Si4Ge3C (space group P-43m), neutral V_C, 64 atoms per supercell, pure elements as reference / optB88-vdW (remark: doubtful: it includes the strain energy of another functional's geometry) / formation energy E_f 1.42 eV
Li3Sb (space group Fm-3m), neutral Sb vacancy, 32-atom cell, Li-rich / PBE / formation energy E_f 0.87 eV
Mg2Hg3STe4 (space group Cm), neutral V_Mg (next to 4 Te), 30 atoms per supercell, pure elements as reference / r²SCAN (remark: doubtful: it includes the strain energy of another functional's geometry) / formation energy E_f 3.77 eV
Zn6S2Se3Te (space group Pm), neutral Zn vacancy (site 1 of 6), 24-atom cell, from the pure elements / PET-OMat-S (machine-learned potential) / formation energy E_f 2.60 eV
Ga4C3 (space group R-3m), neutral V_C (6-fold site), 28-atom host supercell, C-rich regime / AM05 (remark: doubtful: it includes the strain energy of another functional's geometry) / formation energy E_f 0.18 eV
CdHgSSe (space group Pmm2), neutral Se_Hg, 32 atoms per supercell, pure elements as reference / PBE / formation energy E_f 1.73 eV
ScGaAl2N4 (space group Cm), neutral Ga_Sc, 32 atoms per supercell, pure elements as reference / PBEsol / formation energy E_f 1.86 eV
4H-Ge (space group P6_3/mmc), neutral V_Ge (site 2 of 2), 72 atoms per supercell, pure elements as reference / PBEsol (remark: doubtful) / formation energy E_f 1.89 eV
Lu3ScS4 (space group Pm-3m), neutral V_S (next to 6 Lu), 32 atoms per supercell, pure elements as reference / r²SCAN (remark: doubtful) / formation energy E_f 4.15 eV
HfTaSi2 (space group R-3m), neutral V_Ta, 28 atoms per supercell, pure elements as reference / PBEsol / formation energy E_f 1.98 eV
CuInGeSe4 (space group I-4), neutral In vacancy, 35-atom cell, from the pure elements / r²SCAN / formation energy E_f 3.55 eV
TlTi5Se8 (space group C2/m), neutral Tl interstitial, 28-atom cell, from the pure elements / PBE / formation energy E_f 1.89 eV
HfSn3S7Se (space group P3m1), neutral V_S (site 3 of 7), 36 atoms per supercell, pure elements as reference / PBE (remark: doubtful: it includes the strain energy of another functional's geometry) / formation energy E_f 1.17 eV
Cd2SeTe (space group P3m1), neutral Te_Se, 36 atoms per supercell, pure elements as reference / PBE+D3(BJ) (remark: doubtful: it includes the strain energy of another functional's geometry) / formation energy E_f 0.38 eV
InAl4Sb5 (space group P1), neutral V_Al (site 3 of 4), 30 atoms per supercell, pure elements as reference / SevenNet-l3i5 (machine-learned potential) / formation energy E_f 1.31 eV
Ga3AlN4 (space group P3m1), neutral V_Ga (site 2 of 3), 32 atoms per supercell, pure elements as reference / WC (remark: doubtful: it includes the strain energy of another functional's geometry) / formation energy E_f 7.48 eV
ScNi2Si2 (space group I4/mmm), neutral Ni_Si, 25 atoms per supercell, pure elements as reference / PET-OMat-S (machine-learned potential) / formation energy E_f 1.26 eV
WMoO6 (space group Amm2), neutral H_i, 32 atoms per supercell, pure elements as reference / rev-vdW-DF2 / formation energy E_f 0.43 eV
W3MoS8 (space group Pmm2), neutral V_W (site 3 of 3), 24 atoms per supercell, pure elements as reference / PET-OMat-S (machine-learned potential) (remark: doubtful: it includes the strain energy of another functional's geometry) / formation energy E_f 6.01 eV
ScAlCS (space group Pmm2), neutral S vacancy, 32-atom cell, from the pure elements / PET-OMat-S (machine-learned potential) / formation energy E_f 3.68 eV
In2GaAl2P5 (space group Cm), neutral Al vacancy (site 2 of 2), 30-atom cell, from the pure elements / MACE-MPA-0 (machine-learned potential) / formation energy E_f 3.70 eV
NiPtF6 (space group R-3), neutral H_i, 32 atoms per supercell, pure elements as reference / PBEsol / formation energy E_f 0.18 eV
In2GaAlO6 (space group P-6m2), neutral O vacancy (next to 3 Al), 30-atom cell, from the pure elements / PBEsol / formation energy E_f 6.15 eV
Nb2V2CN3 (space group Imm2), neutral Nb-on-V antisite, 32-atom cell, from the pure elements / PBEsol / formation energy E_f 0.09 eV
CuTaO3 (space group Cmcm), neutral O vacancy (3-fold site), 30-atom cell, from the pure elements / PBEsol (remark: doubtful: it includes the strain energy of another functional's geometry) / formation energy E_f 4.17 eV
AlB3N4 (space group Pm), neutral V_Al, 32 atoms per supercell, pure elements as reference / LDA (remark: doubtful: it includes the strain energy of another functional's geometry) / formation energy E_f 5.36 eV
MoWS3Se (space group P3m1), neutral W-on-Mo antisite (next to 6 S), 36-atom cell, from the pure elements / MACE-MPA-0+D3(BJ) (machine-learned potential) / formation energy E_f 0.10 eV
YPtCd (space group I4mm), neutral C_i, 27 atoms per supercell, pure elements as reference / LDA (remark: doubtful: it includes the strain energy of another functional's geometry) / formation energy E_f 1.82 eV
WMoSeTe3 (space group P3m1), neutral W vacancy, 24-atom cell, from the pure elements / rev-vdW-DF2 / formation energy E_f 2.27 eV
Mn3PtNi2Sb3 (space group P3m1), neutral V_Sb (next to 6 Mn, 1 Ni and 3 Pt), 36 atoms per supercell, pure elements as reference / PBEsol / formation energy E_f 3.51 eV
Hf4Se3Te5 (space group P3m1), neutral Te_Se (site 3 of 3), 36 atoms per supercell, pure elements as reference / PBE+D3(BJ) / formation energy E_f 0.81 eV
BaAg2O2 (space group I41/amd), neutral Ag interstitial, 30-atom cell, from the pure elements / PBEsol / formation energy E_f 2.26 eV